Computed values

r2SCAN gives the (100) surface of MgHg4STe4 [I-4m2] (9.1 Å film) an ionization energy of 5.37 eV.
HISS gives a 2D form of WSTe [R3m] (N = 2 layers) (remark: doubtful) an ionization energy of 4.07 eV.
LDA predicts that Ag$_3$PSe$_4$(100) surface [Pmn2$_1$] (t$_{film}$ = 15.7 Å) has an ionization energy of 5.50 eV.
rev-vdW-DF2 gives a 2D form of Hf$_3$TiSe$_8$ [R$\bar{3}$m] (1-layer-thick film) an ionization energy of 5.53 eV.
HSE06 gives a 2D form of Si$_2$Se [Cmcm] (1-layer-thick film) an ionization energy of 5.22 eV.
HISS predicts that the (110) surface of SrCO3 [Ama2] (8.0 Å film) has an ionization energy of 7.31 eV.
HISS gives the (110) surface of HfO2 [Pca21] (3.6 Å film) an ionization energy of 8.03 eV.
PBEsol predicts that a (001)-oriented slab of NiGaO$_3$ (~9 Å thick ({0001} of the parent hexagonal lattice), outermost Ga replaced by In) has an ionization energy of 4.12 eV.